Task: estimate the PBE0-D3(BJ)//ωB97X-D3(BJ) result for gaseous PH2(iPr) (name: isopropylphosphine) (remark: not checked against measurements).
Answer: adiabatic ionization energy 8.51 eV

Q: What does r2SCAN-D4//ωB97X-D3(BJ) give for gaseous COI2 (name: diiodooxocarbon)?
A: The adiabatic ionization energy is 9.39 eV.

Task: estimate the r2SCAN-D4//ωB97X-D3(BJ) result for gaseous i-C3F7CN (name: heptafluoroisobutyronitrile) (remark: not checked against measurements; DFT may falsely share the charge between the ion's pieces).
Answer: adiabatic ionization energy (the cation is much stretched) 11.82 eV

Task: estimate the ωB97M-V//ωB97X-D3(BJ) result for gaseous TiF4(OH2) (name: aquatetrafluorotitanium) (remark: not checked against measurements; DFT may falsely share the charge between the ion's pieces).
Answer: adiabatic ionization energy (cation is a weakly bound complex of fragments) 11.81 eV

Task: estimate the r2SCAN-D4//ωB97X-D3(BJ) result for gaseous SiH3CH2SiH2Me (name: 1,3-disilabutane).
Answer: adiabatic ionization energy 9.33 eV

Q: What does PBE0-D3(BJ)//ωB97X-D3(BJ) give for gaseous GeClI3 (name: chlorotriiodogermane) (remark: not checked against measurements)?
A: The adiabatic ionization energy is 9.18 eV and the adiabatic electron affinity EA_ad is 2.64 eV.

Q: What does PBE0-D3(BJ)//ωB97X-D3(BJ) give for gaseous Ru(acac)2 (name: bis(acetylacetonato)ruthenium) (remark: not checked against measurements; an electronic state is unsure)?
A: The adiabatic ionization energy is 6.27 eV.

Task: estimate the B2GP-PLYP-D3(BJ)//ωB97X-D3(BJ) result for gaseous SnCl3(OiPr) (name: trichloro(isopropoxo)tin) (remark: not checked against measurements; the ion is at best metastable).
Answer: adiabatic ionization energy 9.73 eV

Task: estimate the ωB97M-V//ωB97X-D3(BJ) result for gaseous CH2CFCH2 (remark: not checked against measurements).
Answer: adiabatic ionization energy 8.47 eV

Q: What does ωB97M-V//ωB97X-D3(BJ) give for gaseous GeF3(OMe2) (name: (dimethyl ether)trifluorogermanium) (remark: not checked against measurements)?
A: The adiabatic ionization energy is 7.03 eV.

Task: estimate the CCSD(T)//ωB97X-D3(BJ) result for gaseous SiHFBr (name: bromofluorosilyl radical).
Answer: adiabatic ionization energy 7.89 eV

Q: What does ωB97M-V//ωB97X-D3(BJ) give for gaseous CoCl(py) (name: chloro(pyridine)cobalt) (remark: not checked against measurements)?
A: The adiabatic ionization energy is 6.90 eV.

Q: What does B2GP-PLYP-D3(BJ)//ωB97X-D3(BJ) give for gaseous GeFBr (name: bromofluorogermylene) (remark: not checked against measurements)?
A: The adiabatic ionization energy is 10.32 eV, the electron affinity at the fixed neutral geometry is 0.97 eV, the adiabatic electron affinity EA_ad is 1.21 eV and the vertical detachment energy of the anion is 1.40 eV.

Q: What does r2SCAN-D4//ωB97X-D3(BJ) give for gaseous Mn(CO)5 (name: pentacarbonylmanganese)?
A: The adiabatic ionization energy is 7.91 eV.

Q: What does B2GP-PLYP-D3(BJ)//ωB97X-D3(BJ) give for gaseous AgCl (name: silver monochloride) (remark: not checked against measurements)?
A: The adiabatic ionization energy is 9.86 eV, the electron affinity at the fixed neutral geometry is 1.43 eV, the adiabatic electron affinity EA_ad is 1.53 eV and the vertical detachment energy of the anion is 1.65 eV.

Task: estimate the CCSD(T)//ωB97X-D3(BJ) result for gaseous AsH2(NEtMe) (name: (ethylmethylamino)arsine) (remark: not checked against measurements; the ion is at best metastable).
Answer: adiabatic ionization energy 7.72 eV and adiabatic electron affinity EA_ad -0.66 eV

Task: estimate the ωB97M-V//ωB97X-D3(BJ) result for gaseous SnPhCl2 (name: dichloro(phenyl)tin) (remark: not checked against measurements).
Answer: adiabatic ionization energy 7.42 eV

Task: estimate the B2GP-PLYP-D3(BJ)//ωB97X-D3(BJ) result for gaseous TiCl3(NHtBu) (name: (tert-butylamido)trichlorotitanium) (remark: not checked against measurements; the ion is at best metastable).
Answer: adiabatic ionization energy 8.93 eV

Q: What does ωB97M-V//ωB97X-D3(BJ) give for gaseous Sn(OiPr) (name: isopropoxotin) (remark: not checked against measurements)?
A: The adiabatic ionization energy is 6.29 eV.

Task: estimate the r2SCAN-D4//ωB97X-D3(BJ) result for gaseous PtH (name: platinum monohydride) (remark: not checked against measurements; includes a large, rough spin-orbit shift; the ion may have a lower form).
Answer: adiabatic ionization energy 9.46 eV

Q: What does r2SCAN-D4//ωB97X-D3(BJ) give for gaseous CoF2Cl (name: chlorodifluorocobalt) (remark: not checked against measurements; a ground state's spin is unsure)?
A: The adiabatic ionization energy is 11.93 eV.

Task: estimate the r2SCAN-D4//ωB97X-D3(BJ) result for gaseous IrBr3 (name: iridium tribromide) (remark: not checked against measurements; a ground state's spin is unsure).
Answer: adiabatic ionization energy 8.81 eV, adiabatic electron affinity EA_ad 3.08 eV and vertical detachment energy of the anion 3.21 eV

Task: estimate the ωB97M-V//ωB97X-D3(BJ) result for gaseous Al(NMe2)3 (name: tris(dimethylamido)aluminium) (remark: not checked against measurements).
Answer: adiabatic ionization energy 7.54 eV

Q: What does r2SCAN-D4//ωB97X-D3(BJ) give for gaseous TiI (name: titanium monoiodide) (remark: not checked against measurements)?
A: The adiabatic ionization energy is 6.90 eV and the adiabatic electron affinity EA_ad is 1.01 eV.